Calculated properties

## Mg2Ir3Zn3 (Amm2), neutral Ir vacancy (site 1 of 2), cell size N_atoms = 24
hybrid DFT (HSE06) results
DOS near EF (about ±0.4 eV): 0.294 states/eV per atom

## CaZr3N4 (P63/mmc), neutral Zr vacancy (site 2 of 2), 48-atom cell
DFT (r2SCAN) results
DOS near EF (about ±0.4 eV): 0.205 states/eV per atom

## W4PtCuAl10 (I4/mmm), Fe incorporated on the Al sublattice (next to 8 Al and 4 W), 5% Fe doping
DFT (r2SCAN) results
DOS near EF (about ±0.4 eV): 0.346 states/eV per atom
spin polarization near EF: -14.24 %
net spin magnetic moment per cell: 5.247 μB
maximum local spin moment: 3.139 μB

## TiNi2Pd (P4/mmm)
DFT-PBEsol results
remark: doubtful: the average over energy may be far from the value at the Fermi level itself, and can even change the other way
DOS near EF (about ±0.4 eV): 0.820 states/eV per atom

## Hf3Zr2Ge3 (P63/mcm)
optB86b-vdW results
DOS near EF (about ±0.4 eV): 0.524 states/eV per atom

## SnSi8C (Cm)
mBEEF results
DOS near EF (about ±0.4 eV): 0.105 states/eV per atom

## Mo10Si5P (C2)
WC results
DOS near EF (about ±0.4 eV): 0.723 states/eV per atom

## TiIr2In (P4/mmm), neutral N at an interstitial site, cell size N_atoms = 32
DFT (LDA) results
DOS near EF (about ±0.4 eV): 0.446 states/eV per atom

## La6PtZn5 (C2/m), neutral Pt-on-Zn antisite (next to 8 La), cell size N_atoms = 36
DFT (r2SCAN) results
DOS near EF (about ±0.4 eV): 0.753 states/eV per atom

## MnFeZrSi2 (I-4m2)
DFT-PBEsol results
DOS near EF (about ±0.4 eV): 0.685 states/eV per atom
spin polarization near EF: -32.53 %
maximum local spin moment: 1.985 μB

## La2Pt4ZnGa3 (P-4m2), neutral Pt vacancy (site 2 of 3), cell size N_atoms = 30
DFT (r2SCAN) results
DOS near EF (about ±0.4 eV): 0.577 states/eV per atom

## Mg2Ti3AlS8 (R-3m), Ag incorporated on the Mg sublattice, 1 of 4 replaced
DFT-PBEsol results
DOS near EF (about ±0.4 eV): 0.526 states/eV per atom
spin polarization near EF: 23.27 %
net spin magnetic moment per cell: 2.678 μB
maximum local spin moment: 0.355 μB